Simulation summary

Formula & Theory & Remark & Electronic dielectric constant & Static dielectric constant κ \\
\hline
amorphous In55Sn45 oxide & r2SCAN+rVV10 & a learned potential made the glass & 4.35 & 16.3 \\
melt-quenched amorphous Sb₀.₂₈Se₀.₂₅Ge₀.₂₄Te₀.₂₃ & r2SCAN+rVV10 & a learned potential made the glass & 17.8 & 36.7 \\
melt-quenched amorphous Sn₀.₄₇In₀.₄₄W₀.₀₉O₁.₈₇ & r2SCAN+rVV10 & a learned potential made the glass & 4.34 & 17.2 \\
amorphous Al51Si49 oxynitride with 22% N & r2SCAN+rVV10 & a learned potential made the glass & 2.89 & 7.32 \\
melt-quenched amorphous aluminum zirconium hafnium oxynitride (Zr/(Al+Zr+Hf) = 0.26, Hf/(Al+Zr+Hf) = 0.18, N/(N+O) = 0.5) & r2SCAN+rVV10 & a learned potential made the glass & 4.86 & 17.6 \\
melt-quenched amorphous Si₀.₆Y₀.₄O₁.₈ & r2SCAN+rVV10 & a learned potential made the glass & 2.89 & 9.07 \\
melt-quenched amorphous Ta₀.₅₉Bi₀.₄₁O₂.₀₉ & r2SCAN+rVV10 & a learned potential made the glass & 4.77 & 27.0 \\
melt-quenched amorphous Si-Te (50 at.% Te, balance Si) & r2SCAN+rVV10 & a learned potential made the glass & 9.86 & 14.2 \\